{"compound": "monoclinic Li2H6S3O", "space_group": "Cm", "method": "rVV10", "remark": "doubtful: the cell and its end members may not have kept one structure", "ΔH_mix relative to LiH3O2 (C2/m) and LiH3S2 (C2/m) [meV atom⁻¹]": 52.85}